Simulation summary

At the HSE06 level, NiAl2Si (space group P6_3/mmc, hexagonal) (on the lattice of Mg2NiSi) shows a calculated energy gap of 0.00 eV.

According to r2SCAN, FeCaOS (space group P2_1, monoclinic) (-1.2% biaxial strain in the (100) plane) has a net magnetization of 0.00 μB per atom.

According to r²SCAN+D3(BJ), SbSeCl (space group C2/m, monoclinic) (remark: without LO-TO splitting) has a highest phonon wavenumber at q = 0 (without LO–TO splitting) of 230 cm-1.

According to HSE06, Mn2LaSbAs (space group Cmcm, orthorhombic) has a net magnetization of 1.76 μB per atom.